Computed values

When monoclinic C6 Hf1 Zr5 [C2/m] (+2.25% biaxial strain in the (100) plane) is calculated with PET-OMAD-S (machine-learned potential), the strain energy per atom is 16.76 meV per atom and the mean in-plane stress (negative in compression) is 9.661 GPa.
We ran HSE06 on MnH2 [I4/mmm] (at 15 GPa) (remark: not the ground state) and found that its net spin moment is 0.00 μ_B/atom.
When orthorhombic Ba4 O8 Sb1 Y1 [Cmmm] is calculated with PBEsol, the calculated lowest direct bandgap is 3.272 eV.
We ran AM05 on rhombohedral Ba2 La1 O6 Ta1 [R3̄] (+1.5% uniaxial strain along [1-100], other dimensions held) (remark: doubtful) and found that its reciprocal of the direction-averaged inverse hole effective mass is 1.849 m_0.